## two-layer WSSe stack with atomic planes Se, W, S, S, W, Se from bottom to top, under interlayer sliding from AbA BcB into AbA CaC stacking, at +4% biaxial strain, sites lettered from the bottom, anions in capitals
r2SCAN+rVV10 results
remark: not checked against measurements
shear domain wall energy (Frenkel-Kontorova model): 0.893 eV/nm
energy per unit length of a tensile strain soliton (FK model): 1.427 eV/nm
tensile domain-wall width w from the Frenkel-Kontorova (FK) model: 6.02 nm

## a bilayer of H-WSTe (Te-W-S from the bottom) on H-WSTe (S-W-Te from the bottom) sliding from AbA BcB to AbA CaC stacking, sites lettered from the bottom, anions in capitals
rev-vdW-DF2 results
remark: not checked against measurements; sensitive to the choice of valence shells
shear domain wall energy (Frenkel-Kontorova model): 0.891 eV/nm
energy per unit length of a tensile strain soliton (FK model): 1.383 eV/nm
tensile domain-wall width w from the Frenkel-Kontorova (FK) model: 6.75 nm